Si4C (Cm, #8), neutral Si vacancy (V_Si) (site 1 of 8), Si-rich environment, 30 atoms per supercell
functional: DFT (r2SCAN)
remark: doubtful: it includes the strain energy of another functional's geometry
formation energy: 0.8 eV

Mg3P2 (P-3m1, #164), (11-20) face, 10.3 Å thick film
functional: DFT-PBE
electron affinity χ: 3.5 eV

HgZnSeTe (R3m, #160), (11-20) face, 8.5 Å thick film
functional: DFT (LDA)
surface energy: 0.2 J m-2

IrPt2PdSi4 (Pm, #6)
functional: DFT-PBEsol
DOS within ~0.4 eV of EF: 0.224 states/eV per atom

Cd3S2Se (P3m1, #156), neutral Se vacancy (V_Se), 24-atom supercell, referenced to the pure elements
functional: DFT-PBEsol
formation energy: 2.6 eV

AuCuSn2 (Pnnm, #58), (010) face, 14.6 Å thick film
functional: PET-OMat-S (machine-learned potential)
surface energy: 0.6 J m-2

CdHgSeTe (P3m1, #156), (11-20) face, 9.1 Å thick film
functional: PBEsol+D3(BJ)
valence band maximum below the vacuum level: 5.4 eV

Cs3KNa4Se4 (P-43m, #215)
functional: DFT (r2SCAN)
average ε∞: 3.490

rutile VO2 (P42/mnm), (001) surface, 5.6 Å film
functional: DFT-PBEsol
workfunction: 4.9 eV
experiment: VO2 (P21/c): work function 4.81 eV

In3Ga2AlN6 (P3m1), neutral In vacancy (site 1 of 3), 36-atom cell
functional: DFT-PBE
total magnetization of the cell: 2.994 μB
maximum local spin moment: 0.548 μB

Ti2Pt2GeSi (R3m), (11-20) surface, 10.4 Å film
functional: r²SCANh
valence band maximum below the vacuum level: 4.5 eV

CsCl-type LaHg, (110) face, 13.8 Å thick film
functional: DFT-PBEsol
remark: doubtful: it includes the strain energy of another functional's geometry
surface energy: 0.8 J m-2

InGaAl2N4 (I-4, #82), neutral Ga vacancy (V_Ga), 40-atom supercell, referenced to the pure elements
functional: r²SCAN+D3(BJ)
formation energy: 7.5 eV

TiO2 (P6222)
functional: HSEsol
calculated bandgap: 5.0 eV
experiment: TiO2 (phase not stated): band gap 3.2 eV (bulk)

Mo3CrN4 (P-3m1, #164), (10-10) face, 7.4 Å thick film
functional: DFT (LDA)
remark: doubtful: it includes the strain energy of another functional's geometry
surface energy: 2.6 J m-2

HfTaN2 (P-6m2, #187), Se replacing N (Se_N), substitution level 1/18
functional: DFT (r2SCAN)
DOS within ~0.4 eV of EF: 0.325 states/eV per atom